Computed values

| Crystal | Space group | Theory | Remark | Result |
|---|---|---|---|---|
| orthorhombic CrSnO₄ | Cmmm | DFT (PBEsol) | - | G_Hill 95.56 GPa; VRH Young's modulus 249.2 GPa; largest on-site spin moment 2.046 μ_B |
| B2PN | P-4m2 | SevenNet-l3i5 (machine-learned potential) | doubtful: it relaxed to a cell whose proportions differ from the given one's by over 8% | G_Hill 155.7 GPa; VRH Young's modulus 387.5 GPa; C11 402.4 GPa; C12 113.4 GPa; C13 190.7 GPa; C33 529.0 GPa |
| monoclinic Ta₂W₂Mo | Cm | EAM (force field) | - | G_Hill 108.7 GPa; VRH Young's modulus 284.5 GPa; Poisson's ratio (Voigt–Reuss–Hill average) 0.309; isotropic aggregate V_P 4.877 km s⁻¹; speed of sound (shear waves, polycrystal) 2.563 km s⁻¹; elastic-constant Debye temperature T_D 334.7 K |
| monoclinic TaW₆ | C2/m | SevenNet-0 (machine-learned potential) | - | G_Hill 35.90 GPa; VRH Young's modulus 103.4 GPa; Poisson's ratio (Voigt–Reuss–Hill average) 0.440; isotropic aggregate V_P 4.244 km s⁻¹; speed of sound (shear waves, polycrystal) 1.392 km s⁻¹; elastic-constant Debye temperature T_D 185.5 K |
| rhombohedral NaLi₃Ta₄O₁₂ | R32 | SevenNet-0 (machine-learned potential) | - | G_Hill 81.37 GPa; VRH Young's modulus 201.4 GPa; maximum phonon frequency at Γ (simulation cell) 891.7 cm⁻¹; Poisson's ratio (Voigt–Reuss–Hill average) 0.238; isotropic aggregate V_P 5.779 km s⁻¹; speed of sound (shear waves, polycrystal) 3.390 km s⁻¹ |
| orthorhombic In₂B₂As₃P | Fmm2 | MACE-MPA-0 (machine-learned potential) | doubtful: it relaxed to a cell whose proportions differ from the given one's by over 8% | G_Hill 21.24 GPa; VRH Young's modulus 57.64 GPa; maximum phonon frequency at Γ (simulation cell) 423.1 cm⁻¹; energy of mixing ΔE_mix (reference states: InBAs₂ and InBP₂, both in space group P-4m2) -12.16 meV atom⁻¹; Poisson's ratio (Voigt–Reuss–Hill average) 0.357; calculated Vickers hardness (empirical relation) 3.207 GPa |
| monoclinic W₂MoSi₃Ge₃ | C2 | PET-MAD-S 1.6 (machine-learned potential) | - | G_Hill 135.0 GPa; VRH Young's modulus 323.5 GPa; maximum phonon frequency at Γ (simulation cell) 365.8 cm⁻¹; energy of mixing ΔE_mix (reference states: W₂MoSi₆ and W₂MoGe₆, both in space group C222) 31.48 meV atom⁻¹ |
| rhombohedral In₂Ga₂AlAs₅ | R3m | DFT (PBE) | doubtful | G_Hill 30.22 GPa; VRH Young's modulus 76.76 GPa; C11 98.50 GPa; C12 37.63 GPa; C13 28.35 GPa; C33 115.0 GPa |
| tetragonal CoAl₆ | I4/mmm | SevenNet-l3i5 (machine-learned potential) | - | G_Hill 27.59 GPa; VRH Young's modulus 76.13 GPa; C11 176.6 GPa; C12 110.6 GPa; C13 76.32 GPa; C33 114.4 GPa |
| orthorhombic FeCoPtNi | Pmmm | EAM (force field) | - | G_Hill 51.72 GPa; VRH Young's modulus 142.0 GPa |
| La2ScS3 | Immm | SevenNet-l3i5 (machine-learned potential) | - | G_Hill 33.73 GPa; VRH Young's modulus 89.89 GPa; maximum phonon frequency at Γ (simulation cell) 289.3 cm⁻¹; energy of mixing ΔE_mix (reference states: LaS and ScS, both in space group Fm-3m) 42.57 meV atom⁻¹; Poisson's ratio (Voigt–Reuss–Hill average) 0.333; isotropic aggregate V_P 5.136 km s⁻¹ |
| monoclinic Ni₃In₂Bi₂ | C2/m | MACE-MPA-0 (machine-learned potential) | - | G_Hill 26.57 GPa; VRH Young's modulus 69.77 GPa; Poisson's ratio (Voigt–Reuss–Hill average) 0.313; isotropic aggregate V_P 3.148 km s⁻¹; speed of sound (shear waves, polycrystal) 1.642 km s⁻¹; elastic-constant Debye temperature T_D 202.1 K |